First-principles data

We ran r2SCAN shifted to the HSE06 gap on CsHfON (Pca21) and found that its absorption threshold for vertical transitions at α = 1 μm⁻¹ is 4.79 eV, its calculated optical absorption onset relative to Eg is 0.45 eV, its absorption threshold for vertical transitions at α = 10 μm⁻¹ is 4.97 eV, its direct optical absorption coefficient α at λ = 589 nm is 0.00 per μm and its ideal PCE at 0.5 μm absorber thickness (direct transitions only) is 0.0 %.
When CsAgCu2I4 (I222) is calculated with r2SCAN+rVV10 shifted to the HSE06 gap, the absorption threshold for vertical transitions at α = 1 μm⁻¹ is 3.93 eV, the calculated optical absorption onset relative to Eg is 0.33 eV, the absorption threshold for vertical transitions at α = 10 μm⁻¹ is 4.05 eV, the direct optical absorption coefficient α at λ = 589 nm is 0.00 per μm and the ideal PCE at 0.5 μm absorber thickness (direct transitions only) is 0.1 %.
When orthorhombic SmCrO3 is calculated with r2SCAN+U shifted to the HSE06 gap (remark: 4f levels left out), the absorption threshold for vertical transitions at α = 1 μm⁻¹ is 4.68 eV, the calculated optical absorption onset relative to Eg is 0.28 eV, the absorption threshold for vertical transitions at α = 10 μm⁻¹ is 5.26 eV, the direct optical absorption coefficient α at λ = 589 nm is 0.00 per μm and the ideal PCE at 0.5 μm absorber thickness (direct transitions only) is 0.0 %.
We ran r2SCAN shifted to the HSE06 gap on Cs3ScTa2O8 (P-3m1) and found that its absorption threshold for vertical transitions at α = 1 μm⁻¹ is 6.23 eV, its calculated optical absorption onset relative to Eg is 0.16 eV, its absorption threshold for vertical transitions at α = 10 μm⁻¹ is 6.62 eV, its direct optical absorption coefficient α at λ = 589 nm is 0.00 per μm and its ideal PCE at 0.5 μm absorber thickness (direct transitions only) is 0.0 %.
We ran r2SCAN+rVV10 shifted to the HSE06 gap on Cs3Tl3CaCl8 (R-3m) and found that its absorption threshold for vertical transitions at α = 1 μm⁻¹ is 5.04 eV, its calculated optical absorption onset relative to Eg is 0.33 eV, its absorption threshold for vertical transitions at α = 10 μm⁻¹ is 5.39 eV, its direct optical absorption coefficient α at λ = 589 nm is 0.00 per μm and its ideal PCE at 0.5 μm absorber thickness (direct transitions only) is 0.0 %.
We ran r2SCAN shifted to the HSE06 gap on CaPu(BO3)2 (R-3) and found that its absorption threshold for vertical transitions at α = 1 μm⁻¹ is 3.27 eV, its calculated optical absorption onset relative to Eg is 0.00 eV, its absorption threshold for vertical transitions at α = 10 μm⁻¹ is 4.68 eV, its direct optical absorption coefficient α at λ = 589 nm is 0.00 per μm and its ideal PCE at 0.5 μm absorber thickness (direct transitions only) is 1.6 %.
We ran r2SCAN shifted to the HSE06 gap on alpha-Rb2C2O4 and found that its absorption threshold for vertical transitions at α = 1 μm⁻¹ is 6.13 eV, its calculated optical absorption onset relative to Eg is 0.09 eV, its absorption threshold for vertical transitions at α = 10 μm⁻¹ is 7.19 eV, its direct optical absorption coefficient α at λ = 589 nm is 0.00 per μm and its ideal PCE at 0.5 μm absorber thickness (direct transitions only) is 0.0 %.
When CsTlAg2Cl4 (I222) is calculated with r2SCAN+rVV10 shifted to the HSE06 gap, the absorption threshold for vertical transitions at α = 1 μm⁻¹ is 4.05 eV, the calculated optical absorption onset relative to Eg is 0.71 eV, the absorption threshold for vertical transitions at α = 10 μm⁻¹ is 4.59 eV, the direct optical absorption coefficient α at λ = 589 nm is 0.00 per μm and the ideal PCE at 0.5 μm absorber thickness (direct transitions only) is 0.0 %.
We ran r2SCAN+rVV10 shifted to the HSE06 gap on C13H17NO4S (P21) and found that its absorption threshold for vertical transitions at α = 1 μm⁻¹ is 5.29 eV, its calculated optical absorption onset relative to Eg is 0.01 eV, its absorption threshold for vertical transitions at α = 10 μm⁻¹ is 5.29 eV, its direct optical absorption coefficient α at λ = 589 nm is 0.00 per μm and its ideal PCE at 0.5 μm absorber thickness (direct transitions only) is 0.0 %.
When C20H30F6FeP (C2/m) is calculated with r2SCAN+rVV10 shifted to the HSE06 gap, the absorption threshold for vertical transitions at α = 1 μm⁻¹ is 3.92 eV, the calculated optical absorption onset relative to Eg is 0.66 eV, the absorption threshold for vertical transitions at α = 10 μm⁻¹ is 5.49 eV, the direct optical absorption coefficient α at λ = 589 nm is 0.00 per μm and the ideal PCE at 0.5 μm absorber thickness (direct transitions only) is 0.1 %.
We ran r2SCAN shifted to the HSE06 gap on KLiZnO2 (C2/m) and found that its absorption threshold for vertical transitions at α = 1 μm⁻¹ is 3.99 eV, its calculated optical absorption onset relative to Eg is 0.03 eV, its absorption threshold for vertical transitions at α = 10 μm⁻¹ is 4.86 eV, its direct optical absorption coefficient α at λ = 589 nm is 0.00 per μm and its ideal PCE at 0.5 μm absorber thickness (direct transitions only) is 0.0 %.
When SrGa2O4 (P21/c) is calculated with r2SCAN shifted to the HSE06 gap, the absorption threshold for vertical transitions at α = 1 μm⁻¹ is 4.64 eV, the calculated optical absorption onset relative to Eg is 0.11 eV, the absorption threshold for vertical transitions at α = 10 μm⁻¹ is 5.48 eV, the direct optical absorption coefficient α at λ = 589 nm is 0.00 per μm and the ideal PCE at 0.5 μm absorber thickness (direct transitions only) is 0.0 %.
We ran r2SCAN shifted to the HSE06 gap on Ca3SiO5 (Cm) and found that its absorption threshold for vertical transitions at α = 1 μm⁻¹ is 5.65 eV, its calculated optical absorption onset relative to Eg is 0.18 eV, its absorption threshold for vertical transitions at α = 10 μm⁻¹ is 6.88 eV, its direct optical absorption coefficient α at λ = 589 nm is 0.00 per μm and its ideal PCE at 0.5 μm absorber thickness (direct transitions only) is 0.0 %.
When Ba2CaUO6 (C2/m) is calculated with r2SCAN shifted to the HSE06 gap, the absorption threshold for vertical transitions at α = 1 μm⁻¹ is 4.81 eV, the calculated optical absorption onset relative to Eg is 0.69 eV, the absorption threshold for vertical transitions at α = 10 μm⁻¹ is 5.08 eV, the direct optical absorption coefficient α at λ = 589 nm is 0.00 per μm and the ideal PCE at 0.5 μm absorber thickness (direct transitions only) is 0.0 %.
We ran r2SCAN+rVV10 shifted to the HSE06 gap on CsK2SbS4 (I-42m) and found that its absorption threshold for vertical transitions at α = 1 μm⁻¹ is 3.81 eV, its calculated optical absorption onset relative to Eg is 0.23 eV, its absorption threshold for vertical transitions at α = 10 μm⁻¹ is 4.01 eV, its direct optical absorption coefficient α at λ = 589 nm is 0.00 per μm and its ideal PCE at 0.5 μm absorber thickness (direct transitions only) is 0.3 %.
When CsErMnBr6 (P312) is calculated with r2SCAN+U+rVV10 shifted to the HSE06 gap (remark: 4f levels left out), the absorption threshold for vertical transitions at α = 1 μm⁻¹ is 5.11 eV, the calculated optical absorption onset relative to Eg is 0.20 eV, the absorption threshold for vertical transitions at α = 10 μm⁻¹ is 5.69 eV, the direct optical absorption coefficient α at λ = 589 nm is 0.00 per μm and the ideal PCE at 0.5 μm absorber thickness (direct transitions only) is 0.0 %.